Task: estimate the DD-PBE0 result for an O vacancy in amorphous In-Ge oxide (In:Ge = 5:1) (Fermi level at the conduction band minimum, against ½O2) (remark: a learned potential made the glass; not checked against measurements; some of its traps are shallow in r2SCAN, and may ionise in a larger cell; at some sites another trap is over 1 eV lower).
Answer: site-to-site variation (standard deviation) of ΔHf for the defect with charge 0 0.39 eV

Q: What does r²SCAN give for Cl_O in amorphous In-Zn oxide (In:Zn = 1:5) (n-type limit (EF at the CBM), references ½Cl2 and ½O2) (remark: a learned potential made the glass; not checked against measurements; some sites trap no further electrons)?
A: The site-to-site variation (standard deviation) of ΔHf for the defect with charge +1 is 0.32 eV.

Q: What does r²SCAN give for Cl on O's site in amorphous Ga-Zn oxide (Ga:Zn = 1:2) (Fermi level at the conduction band minimum, against ½Cl2 and ½O2) (remark: a learned potential made the glass; not checked against measurements)?
A: The site-to-site variation (standard deviation) of ΔHf for the defect with charge +1 is 0.33 eV.

Q: What does HISS give for interstitial H in a non-crystalline In-Al-Zn mixed oxide (In:Al:Zn = 3:1:2 by moles of metal) (EF = E_CBM, μ = ½E(H2)) (remark: a learned potential made the glass; not checked against measurements)?
A: The site-to-site variation (standard deviation) of ΔHf for the defect with charge +1 is 0.32 eV and the standard deviation of the formation energy over sites in charge state -1 (only hydride configurations counted for charge -1) is 0.29 eV.